KCuCl2 (I-42d), (001)-plane biaxial strain: +1.5%; MS1; volume 25 Å³ per atom
RbKLaYO4 (P2/m); PBEsol; longitudinal speed of sound in a polycrystal 5.268 km/s; transverse speed of sound in a polycrystal 2.981 km/s; elastic Debye temperature 380.4 K
MgHfBi (P4/nmm); PBEsol; lowest optical phonon at the zone centre (negative if imaginary) 65.54 cm⁻¹
K2SrMg2S4 (C2/m); MACE-MPA-0 (machine-learned potential); bulk modulus 22 GPa
HgTlAlSeTe3 (P1); PBEsol+D3(BJ) (remark: doubtful: it includes the strain energy of another functional's geometry); formation energy -0.2 eV per atom
Ba2InAuAs2 (P-6m2); SevenNet-0 (machine-learned potential) (remark: without LO-TO splitting); highest zone-center phonon frequency 140 cm⁻¹
Sr3SiO5 (P-43m); evGW0@r2SCAN; calculated smallest direct gap 5.119 eV
AlGa2NO7 (Cm); r2SCAN+D3(BJ); mean electronic relative permittivity 3.173; long-wavelength refractive index (mean over directions) 1.781